Ca3InN (Pm-3m): theory against experiment

### Lattice constant a
| source | value | notes |
|---|---|---|
| DFT-r2SCAN | 4.924 Å | calculated |
| experiment | 4.986 Å | cubic |